{"compound": "MgO", "space_group": "#225", "system": "fully relaxed (110)[001] shear deformation", "method": "r2SCAN meta-GGA", "strain normal to the shear plane at 21% shear strain [%]": -1.4, "strain normal to the shear plane at 24.5% shear strain [%]": -1.9, "strain normal to the shear plane at 28% shear strain [%]": -2.5}
{"compound": "LiNbO3", "space_group": "R3c", "system": "LiNbO3-type structure, in shear on (01-12) along [01-1-1], other stresses relaxed", "method": "r2SCAN meta-GGA", "strain normal to the shear plane at 1.4% shear strain [%]": 0.0, "strain normal to the shear plane at 3.5% shear strain [%]": 0.0, "strain normal to the shear plane at 7% shear strain [%]": 0.1, "strain normal to the shear plane at 10.5% shear strain [%]": 0.6, "strain normal to the shear plane at 12.2% shear strain [%]": 1.0, "strain normal to the shear plane at 14% shear strain [%]": 1.4}
{"compound": "CoSi2", "space_group": "#225", "system": "fluorite-type structure, under a constant hydrostatic pressure of 8 GPa, in shear on (001) along [110], other stresses relaxed, stress and strain counted from the hydrostatic state", "method": "r2SCAN meta-GGA", "remark": "past the first instability in r2SCAN", "strain normal to the shear plane at 28% shear strain [%]": -2.0, "strain normal to the shear plane at 31.5% shear strain [%]": -1.5, "strain normal to the shear plane at 35% shear strain [%]": -0.8, "strain normal to the shear plane at 38.5% shear strain [%]": -0.4, "strain normal to the shear plane at 42% shear strain [%]": -0.5}
{"compound": "SiC", "space_group": "#216", "system": "fully relaxed (111)[-1-12] shear deformation", "method": "r2SCAN meta-GGA", "strain normal to the shear plane at 21% shear strain [%]": 1.6, "strain normal to the shear plane at 24.5% shear strain [%]": 2.4, "strain normal to the shear plane at 28% shear strain [%]": 3.2, "strain normal to the shear plane at 30.4% shear strain [%]": 3.9, "strain normal to the shear plane at 31.5% shear strain [%]": 4.2, "strain normal to the shear plane at 32.4% shear strain [%]": 4.6}
{"compound": "AlN", "space_group": "P63mc", "system": "wurtzite structure, in biaxial tension in (0001), equal strains in the plane, free along its normal", "method": "r2SCAN meta-GGA", "out-of-plane strain at 0.8% biaxial strain [%]": -0.4, "out-of-plane strain at 2% biaxial strain [%]": -1.1, "out-of-plane strain at 4% biaxial strain [%]": -2.4, "out-of-plane strain at 5% biaxial strain [%]": -3.3, "out-of-plane strain at 6% biaxial strain [%]": -4.1, "out-of-plane strain at 7% biaxial strain [%]": -5.4}
{"compound": "WSi2", "space_group": "#139", "system": "C11b, (100) biaxial tension, in-plane ε1 = ε2, out-of-plane σ3 = 0", "method": "r2SCAN meta-GGA", "remark": "past the first instability in r2SCAN", "out-of-plane strain at 10% biaxial strain [%]": -4.9, "out-of-plane strain at 11.4% biaxial strain [%]": -5.9, "out-of-plane strain at 12% biaxial strain [%]": -6.3, "out-of-plane strain at 13% biaxial strain [%]": -7.3, "out-of-plane strain at 14% biaxial strain [%]": -9.7}
{"compound": "Pd", "space_group": "#225", "system": "fully relaxed (111)[11-2] shear deformation", "method": "r2SCAN meta-GGA", "remark": "a lower, probably false magnetic state was set aside", "strain normal to the shear plane at 17.5% shear strain [%]": 0.5, "strain normal to the shear plane at 18.4% shear strain [%]": 0.5, "strain normal to the shear plane at 19.2% shear strain [%]": 0.5, "strain normal to the shear plane at 21% shear strain [%]": 0.5, "strain normal to the shear plane at 24.5% shear strain [%]": 0.7}
{"compound": "RuAl", "space_group": "#221", "system": "fully relaxed (001)[100] shear deformation", "method": "r2SCAN meta-GGA", "strain normal to the shear plane at 1.4% shear strain [%]": 0.0, "strain normal to the shear plane at 3.5% shear strain [%]": 0.1, "strain normal to the shear plane at 7% shear strain [%]": 0.3, "strain normal to the shear plane at 10.5% shear strain [%]": 0.7, "strain normal to the shear plane at 14% shear strain [%]": 1.3}
{"compound": "InP", "space_group": "#216", "system": "ordered alloy with S substituting for 1 of 8 P atoms, neutral In8P7S supercell, space group F-43m, (111)[11-2] shear, all other stress components relaxed", "method": "r2SCAN meta-GGA", "strain normal to the shear plane at 1.4% shear strain [%]": 0.0, "strain normal to the shear plane at 3.5% shear strain [%]": 0.1, "strain normal to the shear plane at 7% shear strain [%]": 0.3, "strain normal to the shear plane at 10.5% shear strain [%]": 0.5, "strain normal to the shear plane at 14% shear strain [%]": 0.5, "strain normal to the shear plane at 17.5% shear strain [%]": 0.5}
{"compound": "Ta", "space_group": "#229", "system": "isotropic in-plane tensile strain, (100) orientation, out-of-plane lattice spacing optimized", "method": "r2SCAN meta-GGA", "out-of-plane strain at 0.8% biaxial strain [%]": -1.0, "out-of-plane strain at 2% biaxial strain [%]": -2.4, "out-of-plane strain at 3% biaxial strain [%]": -3.6, "out-of-plane strain at 3.5% biaxial strain [%]": -4.3, "out-of-plane strain at 3.8% biaxial strain [%]": -4.8, "out-of-plane strain at 4% biaxial strain [%]": -5.3}
{"compound": "Si", "space_group": "Fd-3m", "system": "ordered alloy with Sn on 1 of 16 Si sites, neutral Si15Sn cell of symmetry F-43m, in shear on (111) along [11-2], other stresses relaxed", "method": "r2SCAN meta-GGA", "strain normal to the shear plane at 21% shear strain [%]": 0.1, "strain normal to the shear plane at 24.5% shear strain [%]": -0.1, "strain normal to the shear plane at 28% shear strain [%]": -0.3, "strain normal to the shear plane at 31.5% shear strain [%]": -0.6, "strain normal to the shear plane at 35% shear strain [%]": -1.1, "strain normal to the shear plane at 38.5% shear strain [%]": -1.4}
{"compound": "Mo", "space_group": "#229", "system": "fully relaxed (112)[11-1] shear deformation", "method": "r2SCAN meta-GGA", "remark": "past the first instability in r2SCAN", "strain normal to the shear plane at 28% shear strain [%]": 6.4, "strain normal to the shear plane at 31.5% shear strain [%]": 7.1, "strain normal to the shear plane at 35% shear strain [%]": 7.8, "strain normal to the shear plane at 38.5% shear strain [%]": 8.6, "strain normal to the shear plane at 42% shear strain [%]": 10.8}
{"compound": "GaN", "space_group": "#186", "system": "ordered alloy with In substituting for 1 of 2 Ga atoms, WZ, GaInN2 cell, P3m1, net charge 0, full In (0001) planes, pure shear on the (10-10)[-12-10] slip system, other σij relaxed", "method": "r2SCAN meta-GGA", "strain normal to the shear plane at 21% shear strain [%]": 2.8, "strain normal to the shear plane at 24.5% shear strain [%]": 3.4, "strain normal to the shear plane at 28% shear strain [%]": 3.9, "strain normal to the shear plane at 31.5% shear strain [%]": 4.3}
{"compound": "MoSi2", "space_group": "I4/mmm", "system": "C11b structure, in shear on (110) along [1-11], other stresses relaxed", "method": "r2SCAN meta-GGA", "strain normal to the shear plane at 21% shear strain [%]": 3.0, "strain normal to the shear plane at 24.5% shear strain [%]": 3.8, "strain normal to the shear plane at 28% shear strain [%]": 4.8, "strain normal to the shear plane at 31.5% shear strain [%]": 5.7}
{"compound": "ZrB2", "space_group": "P6/mmm", "system": "AlB2-type structure, in shear on (10-10) along [0001], other stresses relaxed", "method": "r2SCAN meta-GGA", "remark": "past the peak, where the crystal may have given way", "strain normal to the shear plane at 27.6% shear strain [%]": 19.0}
{"compound": "W", "space_group": "#229", "system": "fully relaxed (110)[001] shear deformation", "method": "r2SCAN meta-GGA", "strain normal to the shear plane at 1.4% shear strain [%]": 0.0, "strain normal to the shear plane at 3.5% shear strain [%]": 0.1, "strain normal to the shear plane at 7% shear strain [%]": 0.6, "strain normal to the shear plane at 10.5% shear strain [%]": 1.4, "strain normal to the shear plane at 14% shear strain [%]": 2.4, "strain normal to the shear plane at 17.5% shear strain [%]": 3.5}
{"compound": "La2O3", "space_group": "#164", "system": "A-type structure, in shear on (10-11) along [-12-10], other stresses relaxed", "method": "r2SCAN meta-GGA", "remark": "the indices depend on the axes' setting, which may be turned 180° about c from the usual one", "strain normal to the shear plane at 21% shear strain [%]": 0.8, "strain normal to the shear plane at 24.5% shear strain [%]": 1.3, "strain normal to the shear plane at 28% shear strain [%]": 1.9, "strain normal to the shear plane at 31.5% shear strain [%]": 2.6, "strain normal to the shear plane at 35% shear strain [%]": 3.5}
{"compound": "Ru", "space_group": "#194", "system": "fully relaxed (0001)[1-100] shear deformation", "method": "r2SCAN meta-GGA", "strain normal to the shear plane at 17.5% shear strain [%]": 2.5}
{"compound": "C", "space_group": "#227", "system": "fully relaxed (110)[1-10] shear deformation", "method": "r2SCAN meta-GGA", "strain normal to the shear plane at 1.4% shear strain [%]": 0.0, "strain normal to the shear plane at 3.5% shear strain [%]": 0.0, "strain normal to the shear plane at 7% shear strain [%]": 0.0, "strain normal to the shear plane at 10.5% shear strain [%]": -0.1, "strain normal to the shear plane at 14% shear strain [%]": -0.1, "strain normal to the shear plane at 17.5% shear strain [%]": -0.2}
{"compound": "Cu", "space_group": "#225", "system": "fully relaxed (111)[-1-12] shear deformation", "method": "r2SCAN meta-GGA", "remark": "past the first instability in r2SCAN", "strain normal to the shear plane at 14% shear strain [%]": 1.5, "strain normal to the shear plane at 17.5% shear strain [%]": 2.5, "strain normal to the shear plane at 21% shear strain [%]": 3.7, "strain normal to the shear plane at 24.5% shear strain [%]": 5.1, "strain normal to the shear plane at 28% shear strain [%]": 6.5, "strain normal to the shear plane at 31.5% shear strain [%]": 8.0}
{"compound": "GaAs", "space_group": "F-43m", "system": "in shear on (001) along [100], other stresses relaxed", "method": "r2SCAN meta-GGA", "strain normal to the shear plane at 1.4% shear strain [%]": 0.0, "strain normal to the shear plane at 3.5% shear strain [%]": 0.1, "strain normal to the shear plane at 7% shear strain [%]": 0.5, "strain normal to the shear plane at 10.5% shear strain [%]": 1.1, "strain normal to the shear plane at 14% shear strain [%]": 1.9, "strain normal to the shear plane at 17.5% shear strain [%]": 2.9}
{"compound": "Ir", "space_group": "#225", "system": "isotropic in-plane tensile strain, (100) orientation, out-of-plane lattice spacing optimized", "method": "r2SCAN meta-GGA", "remark": "past the first instability in r2SCAN", "out-of-plane strain at 8% biaxial strain [%]": -6.2, "out-of-plane strain at 10% biaxial strain [%]": -8.1, "out-of-plane strain at 11.2% biaxial strain [%]": -9.3, "out-of-plane strain at 12% biaxial strain [%]": -10.3, "out-of-plane strain at 12.5% biaxial strain [%]": -11.2, "out-of-plane strain at 13% biaxial strain [%]": -12.0}
{"compound": "HfO2", "space_group": "#14", "system": "monoclinic baddeleyite phase, a < b < c, β = 100°, sheared on the (110) plane in the [00-1] direction, other stresses relaxed to zero", "method": "r2SCAN meta-GGA", "strain normal to the shear plane at 1.4% shear strain [%]": 0.0, "strain normal to the shear plane at 3.5% shear strain [%]": -0.1, "strain normal to the shear plane at 7% shear strain [%]": -0.1, "strain normal to the shear plane at 8.8% shear strain [%]": -0.2, "strain normal to the shear plane at 10.5% shear strain [%]": -0.1, "strain normal to the shear plane at 11.3% shear strain [%]": -0.1}
{"compound": "ZnO", "space_group": "#186", "system": "hexagonal wurtzite, shear plane (10-10), shear direction [-12-10], cell otherwise free to deform", "method": "r2SCAN meta-GGA", "strain normal to the shear plane at 21% shear strain [%]": 2.0, "strain normal to the shear plane at 24.5% shear strain [%]": 2.5, "strain normal to the shear plane at 26.2% shear strain [%]": 2.7, "strain normal to the shear plane at 28% shear strain [%]": 2.9}